Computed values

Task: estimate the transition-state theory on PBEsol with r2SCAN+rVV10's prefactor result for an adsorbed Sb monomer at a type-B step (triangular microfacet) on Al(111) (remark: the same calculation in r2SCAN+rVV10 missed its lab check on barriers).
Answer: terrace hopping rate per path at 25 °C 1.5e+09 s⁻¹, terrace hopping rate per path at 100 °C 6.6e+09 s⁻¹, terrace hopping rate per path at 250 °C 3.4e+10 s⁻¹ and terrace hopping rate per path at 400 °C 8.5e+10 s⁻¹

Task: estimate the transition-state theory on PBEsol with r2SCAN+rVV10's prefactor result for a lone In adatom at a step of Au(100) whose edge runs along a close-packed row (remark: the same calculation in r2SCAN+rVV10 missed its lab check on barriers).
Answer: terrace hopping rate per path at 25 °C 33000 s⁻¹, terrace hopping rate per path at 100 °C 1.3e+06 s⁻¹, terrace hopping rate per path at 250 °C 8.6e+07 s⁻¹ and terrace hopping rate per path at 400 °C 8.8e+08 s⁻¹

Q: What does transition-state theory on RPBE with PBEsol's prefactor give for a single Rh adatom at a B step (with a triangular microfacet) of Pd(111) (remark: the same calculation in r2SCAN+rVV10 missed its lab check on barriers; the adatom is metastable, as it's lower once it enters or rearranges the surface; the slab's magnetism may be an artefact; only a scale, as the barrier is under 3 kT)?
A: The terrace hopping rate per path at 100 °C is 1.7e+11 s⁻¹, the terrace hopping rate per path at 250 °C is 3.6e+11 s⁻¹ and the terrace hopping rate per path at 400 °C is 5.4e+11 s⁻¹.

Task: estimate the transition-state theory on PBEsol with r2SCAN+rVV10's prefactor result for an adsorbed Rh monomer at a type-B step (triangular microfacet) on Ir(111) (remark: the same calculation in r2SCAN+rVV10 missed its lab check on barriers).
Answer: terrace hopping rate per path at 25 °C 1.2e+08 s⁻¹, terrace hopping rate per path at 100 °C 8.6e+08 s⁻¹, terrace hopping rate per path at 250 °C 8e+09 s⁻¹ and terrace hopping rate per path at 400 °C 2.8e+10 s⁻¹

Task: estimate the transition-state theory on RPBE with PBEsol's prefactor result for a single Al adatom at a close-packed step of Rh(100) (remark: the same calculation in r2SCAN+rVV10 missed its lab check on barriers).
Answer: terrace hopping rate per path at 25 °C 0.0016 s⁻¹, terrace hopping rate per path at 100 °C 2.2 s⁻¹, terrace hopping rate per path at 250 °C 8700 s⁻¹ and terrace hopping rate per path at 400 °C 860000 s⁻¹